Calculated properties

HSE06 ΔSCF on r2SCAN+rVV10 geometries predicts that a C atom (bonded to 3 F and C; C-F 1.32 to 1.37 Å, C-C 1.54 Å) of intact adsorbed hexafluoroacetylacetone (enol) on bare MgO(100) (coverage 0.71 per nm²) (remark: its lab check passed, but had no case like this; at best metastable, as a reacted form is lower; a bond of the surface opens; less sure, as electrons probably drifted into a level that the hole pulls down) has a core-level C 1s binding energy (from the vacuum level of the adsorbate-free surface, calibrated to one measured line) of 297.06 eV.
PBEsol ΔSCF on r2SCAN+rVV10 geometries gives a C atom (in a molecule with no bond to the surface; bonded to N and 2 C) of intact adsorbed aniline on Ru(0001) slab with H adatoms in threefold fcc sites at full monolayer coverage (coverage 0.99 per nm²) (remark: its lab check passed, but had no case like this; a charge-transfer final state, so the main line may lie higher) a core-level C 1s binding energy (from the Fermi level, calibrated to one measured line) of 285.29 eV.
HSE06 ΔSCF on r2SCAN+rVV10 geometries gives a C atom (in C8H24N4Ta; bonded to 3 H and N; one of 8 alike) of the adsorbed product of the step Ge-H* + Ta(NMe2)5 → Ge-Ta(NMe2)4* + HNMe2 on dimerized Ge(100) (2×1) with a monolayer of H, one on each dimer atom (coverage 0.78 per nm²) (remark: its lab check passed, but had no case like this; the product may have lower forms) a core-level C 1s binding energy (from the vacuum level of the adsorbate-free surface, calibrated to one measured line) of 290.91 eV.
PBEsol ΔSCF on r2SCAN geometries gives a C atom (bonded to 5 Ti at 2.02 to 2.09 Å and 1 Al at 2.07 Å; bonded to the added Al; 2.1 Å into the electrode from the electrode's outer plane) at Al on Ti's site (in the electrode's outer plane) in a stack of monoclinic HfO2(001) between Ti3AlC(001) electrodes (remark: atoms' shifts narrowly missed their lab check; one small model of the interface; the stack's own moments are left out) a core-level C 1s binding energy (from the Fermi level, calibrated to one measured line) of 282.37 eV, a core-level C 1s binding-energy shift (relative to the mean line inside the electrode without the defect) of 0.03 eV, an initial-state part of the C 1s shift (relative to the mean line inside the electrode without the defect) of 0.04 eV and a final-state (screening) part of the C 1s shift (relative to the mean line inside the electrode without the defect) of -0.01 eV.
RPBE ΔSCF on r2SCAN+rVV10 geometries gives a C atom (in C5H5; bonded to H and 2 C, and to Ti of the surface; one of 5 alike) of reacted HfCp(NMe2)3 (split into C6H18HfN3 (on Si and Ti) and C5H5 (on Ti)) on TiSi2(001) (Strukturbericht C54, clean surface) (coverage 0.64 per nm²) (remark: its lab check passed, but had no case like this; the thin slab distorts; the surface is metastable, as it has a lower form; other products may be lower) a core-level C 1s binding energy (from the Fermi level, calibrated to one measured line) of 284.44 eV.
PBEsol ΔSCF on r2SCAN+rVV10 geometries predicts that a C atom (in C5H7O2, which has no bond to the surface; bonded to 3 H and C; one of 2 alike) of reacted acetylacetone (enol) (split into C5H7O2 (with no bond to the surface) and H (on N)) on (10-10) surface of β-Si3N4 with NH2 and NH coverages of 4.5 and 4.5 nm⁻² (coverage 0.76 per nm²) (remark: its lab check passed, but had no case like this; other products may be lower) has a core-level C 1s binding energy (from the vacuum level of the adsorbate-free surface, calibrated to one measured line) of 289.21 eV.
PBEsol ΔSCF on r2SCAN+rVV10 geometries predicts that a C atom (in C5H7O2; bonded to H and 2 C) of reacted acetylacetone (enol) (split into C5H7O2 (on Zn) and H (on O)) on wurtzite ZnO(10-10) fluorinated to 11.9 F/nm² (coverage 0.75 per nm²) (remark: its lab check passed, but had no case like this; the surface is metastable, as it has a lower form; other products may be lower) has a core-level C 1s binding energy (from the vacuum level of the adsorbate-free surface, calibrated to one measured line) of 290.39 eV.
r2SCAN ΔSCF on r2SCAN+rVV10 geometries predicts that a C atom (in C2H6N; bonded to 3 H and N; one of 2 alike) of the adsorbed product of the step Ta(NMe2)5 → Ta(NMe2)4* + NMe2* on clean Ir(111) (coverage 0.98 per nm²) (remark: its lab check passed, but had no case like this; the product may have lower forms) has a core-level C 1s binding energy (from the Fermi level, calibrated to one measured line) of 284.91 eV.